Calculated properties

Within r2SCAN+rVV10, antipolar orthorhombic Pbca Hf0.5Zr0.5O2 with a strontium cation fraction of 3.12% and a compensating oxygen-vacancy concentration of 1.56% of O sites (lattice-matched to the polar phase's (001) plane under -2% biaxial strain, own minimum-energy orientation, cation disorder from a single Zr16Hf15SrO63 SQS) is found to have a cell volume normalized per cation site of 33.57 Å^3 and an in-plane film stress, averaged over the two in-plane directions (tensile > 0) of -0.1 GPa.
wurtzite-structure AlN containing 4.17 at.% calcium and 4.17 at.% germanium relative to total cations (σ = 0, Al44Ca2Ge2N48 SQS (one configuration), lowest path found for P reversal of 48 f.u., no constraint on the path) was studied in r2SCAN+rVV10, where its VTS per cation equals 21.66 Å^3, its c/a ratio at the saddle point equals 1.611 and its calculated band-gap energy (at the transition state) equals 3.62 eV.
Within r2SCAN+rVV10, polar orthorhombic (Pca21) ZrO2 with Lu on 6.25% of the cation sites and compensating vacancies on 1.56% of the O sites ((001) film at -2% biaxial strain, one quasi-random Zr30Lu2O63 cell, lowest unconstrained path found for polarization reversal in 32 formula units) is found to have a VTS per cation of 33.19 Å^3 and a calculated band-gap energy (at the transition state) of 4.18 eV.
o-ZrO2 (Pca2₁, polar) with 3.12% of O sites vacant and uncompensated ((001) film at -2% biaxial strain, Zr32O62 cell, lowest unconstrained path found for polarization reversal in 32 formula units) was studied in r2SCAN+rVV10, where its VTS per cation equals 32.92 Å^3 and its calculated band-gap energy (at the transition state) equals 1.76 eV.
Within r2SCAN+rVV10, polar orthorhombic (Pca21) HfO2 with La on 6.25% of the cation sites and Nb on 6.25% of the cation sites (clamped to the polar phase's (001) plane at +2% biaxial strain, in its own lowest orientation, one quasi-random Hf28La2Nb2O64 cell) is found to have a cell volume normalized per cation site of 34.58 Å^3 and an in-plane film stress, averaged over the two in-plane directions (tensile > 0) of 5.9 GPa.
polar Pca2₁ HfO2 with cation-site fractions of 3.12% Mg and 3.12% W (σ = 0, Hf30MgWO64 SQS (one configuration), homogeneous P reversal through Pbcm, O anions traversing the metal planes) was studied in r2SCAN+rVV10, where its VTS per cation equals 32.21 Å^3 and its calculated band-gap energy (at the transition state) equals 2.70 eV.
Within r2SCAN+rVV10, antipolar orthorhombic Pbca HfO2 with a scandium cation fraction of 12.5% and a compensating oxygen-vacancy concentration of 3.12% of O sites (lattice-matched to the polar phase's (001) plane under +2% biaxial strain, own minimum-energy orientation, cation disorder from a single Hf28Sc4O62 SQS) is found to have a cell volume normalized per cation site of 33.59 Å^3 and an in-plane film stress, averaged over the two in-plane directions (tensile > 0) of 6.5 GPa.
beryllium-doped ZrO2 in the polar Pca2_1 phase, Be on 3.12% of cation sites with compensating V_O on 1.56% of O sites ((111) thin film, in-plane biaxial strain +2%, one Zr31BeO63 quasirandom supercell, homogeneous ferroelectric switching along the Pbcm path in which O²⁻ penetrates the cation planes) was studied in r2SCAN+rVV10, where its VTS per cation equals 34.03 Å^3 and its calculated band-gap energy (at the transition state) equals 3.55 eV.
magnesium-doped Hf0.5Zr0.5O2 in the polar Pca2_1 phase, Mg on 6.25% of cation sites with compensating V_O on 3.12% of O sites ((111) thin film, in-plane biaxial strain +2%, one Hf15Zr15Mg2O62 quasirandom supercell, homogeneous ferroelectric switching along the Pbcm path in which O²⁻ penetrates the cation planes) was studied in r2SCAN+rVV10, where its VTS per cation equals 33.78 Å^3 and its calculated band-gap energy (at the transition state) equals 3.59 eV.
Within r2SCAN+rVV10, polar orthorhombic (Pca21) HfO2 with Lu on 6.25% of the cation sites and compensating vacancies on 1.56% of the O sites ((111) film at 0% biaxial strain, one quasi-random Hf30Lu2O63 cell) is found to have a cell volume normalized per cation site of 33.39 Å^3, an average polar anion displacement relative to the fluorite structure of 0.273 Å and an in-plane film stress, averaged over the two in-plane directions (tensile > 0) of 0.2 GPa.
Within r2SCAN+rVV10, wurtzite ZnO with 25% Ca on the cation sublattice ((0001) layer under equibiaxial strain of 0%, one Zn36Ca12O48 special quasi-random cell, domain-wall-free polarity inversion through the h-BN-like layered structure) is found to have a VTS per cation of 23.56 Å^3, a c/a ratio at the saddle point of 1.421 and a calculated band-gap energy (at the transition state) of 2.19 eV.
tetragonal Hf0.5Zr0.5O2 (P42/nmc) doped with nitrogen on 3.12% of the anion sites, charge-balanced by oxygen vacancies on 1.56% of the O sites (lattice-matched to the polar phase's (111) plane under -2% biaxial strain, own minimum-energy orientation, cation disorder from a single Hf16Zr16O61N2 SQS) was studied in r2SCAN+rVV10 (remark: the tetragonal cell is distorted, and is tetragonal only on average), where its cell volume normalized per cation site equals 33.08 Å^3 and its in-plane film stress, averaged over the two in-plane directions (tensile > 0) equals -2.9 GPa.
antipolar orthorhombic Pbca HfO2 with a neodymium cation fraction of 6.25% and a compensating oxygen-vacancy concentration of 1.56% of O sites (lattice-matched to the polar phase's (111) plane under 0% biaxial strain, own minimum-energy orientation, cation disorder from a single Hf30Nd2O63 SQS) was studied in r2SCAN+rVV10, where its cell volume normalized per cation site equals 33.46 Å^3 and its in-plane film stress, averaged over the two in-plane directions (tensile > 0) equals 0.1 GPa.
sphalerite-type AlN with 4.17% Si occupancy of the cation sites and 4.17% C occupancy of the anion sites (relaxed lattice parameters and positions (zero stress), one Al46Si2C2N46 SQS, no configurational averaging) was studied in r2SCAN+rVV10, where its cell volume normalized per cation site equals 20.80 Å^3.